DFT (LDA) run on CsNaMoCl6 (space group P312), +2.4% biaxial strain in the (0001) plane, other dimensions held finished: density of electronic states g(E) within roughly 0.2 eV on either side of the Fermi level = 0.838 states/eV per atom, spin polarisation in the vicinity of the Fermi level = 100 %, highest spin magnetic moment among all atomic sites = 1.821 μB
DFT-PBEsol run on tetragonal Mg4AuCu3 (space group No. 123) finished: density of electronic states g(E) within roughly 0.2 eV on either side of the Fermi level = 0.290 states/eV per atom, G_H = 27.26 GPa, Young's modulus (Voigt–Reuss–Hill average) = 73.52 GPa, elastic stiffness c11 = 144.9 GPa, elastic stiffness c12 = 19.66 GPa, elastic stiffness c13 = 78.65 GPa
DFT (r2SCAN) run on trigonal La2YO3 (space group No. 164), (0001) biaxial strain, ε = +1.2% finished: density of electronic states g(E) within roughly 0.2 eV on either side of the Fermi level = 0.443 states/eV per atom, E_strained − E_unstrained = 2.288 meV/atom, ⟨σ_∥⟩ (tension positive) = 2.016 GPa
HISS run on tetragonal Sr4PtAu (space group No. 123) finished: density of electronic states g(E) within roughly 0.2 eV on either side of the Fermi level = 0.409 states/eV per atom
hybrid DFT (HSE06) run on monoclinic V2CGe (space group No. 12) finished: density of electronic states g(E) within roughly 0.2 eV on either side of the Fermi level = 0.604 states/eV per atom, Fermi-surface average of v_F = 4.149 10⁵ m/s
PBEsol+SOC run on La2Ru2GeSi (space group P4mm), at 4 GPa finished: density of electronic states g(E) within roughly 0.2 eV on either side of the Fermi level = 0.758 states/eV per atom
HISS run on In (space group I4/mmm), -1.5% biaxial strain in the (100) plane finished: density of electronic states g(E) within roughly 0.2 eV on either side of the Fermi level = 0.359 states/eV per atom, Fermi-surface average of v_F = 18.39 10⁵ m/s
DFT (LDA) run on TaCu2In (space group Fm-3m) finished: density of electronic states g(E) within roughly 0.2 eV on either side of the Fermi level = 0.511 states/eV per atom, Fermi-surface average of v_F = 3.454 10⁵ m/s
rev-vdW-DF2 run on tetragonal La4IrZn3 (space group No. 123) finished: density of electronic states g(E) within roughly 0.2 eV on either side of the Fermi level = 0.834 states/eV per atom
DFT-PBEsol run on tetragonal KCdI2Br (space group No. 123) finished: density of electronic states g(E) within roughly 0.2 eV on either side of the Fermi level = 0.125 states/eV per atom
MS-B86bl run on orthorhombic ZrVNiSi3 (space group No. 38) finished: density of electronic states g(E) within roughly 0.2 eV on either side of the Fermi level = 0.680 states/eV per atom
LAK run on tetragonal NbRh2Pd (space group No. 123) finished: density of electronic states g(E) within roughly 0.2 eV on either side of the Fermi level = 0.809 states/eV per atom, Fermi-surface average of v_F = 3.229 10⁵ m/s
r2SCAN+D3(BJ) run on hexagonal HfTe2 (space group No. 186), under 6 GPa finished: density of electronic states g(E) within roughly 0.2 eV on either side of the Fermi level = 0.279 states/eV per atom
DFT-PBEsol run on TaFeNiAl (space group F-43m) finished: density of electronic states g(E) within roughly 0.2 eV on either side of the Fermi level = 0.920 states/eV per atom, Fermi-surface average of v_F = 2.377 10⁵ m/s, spin polarisation in the vicinity of the Fermi level = 2.37 %, G_H = 67.15 GPa, Young's modulus (Voigt–Reuss–Hill average) = 179.9 GPa, elastic stiffness c11 = 229.9 GPa
DFT (r2SCAN) run on hexagonal Ti4AuC2S (space group No. 187) finished: density of electronic states g(E) within roughly 0.2 eV on either side of the Fermi level = 0.596 states/eV per atom
r2SCAN+rVV10 run on cubic NiIr7 (space group No. 225) finished: density of electronic states g(E) within roughly 0.2 eV on either side of the Fermi level = 0.791 states/eV per atom, spin polarisation in the vicinity of the Fermi level = -9.22 %, highest spin magnetic moment among all atomic sites = 1.115 μB